DFT results

With DFT-PBEsol, we obtain for VCrFe4Pt18 (I4/mmm) (-2.4% biaxial strain in the (001) plane) (remark: not the ground state) an a-axis lattice constant of 5.329 Å, a c-axis lattice parameter of 23.80 Å, a ρ of 18.86 g/cm^3, an average nearest-neighbor distance of 2.664 Å, a shortest center-to-vertex distance in the Pt coordination polyhedron of 2.661 Å and a maximum first-shell Pt–neighbour separation r_max of 2.757 Å.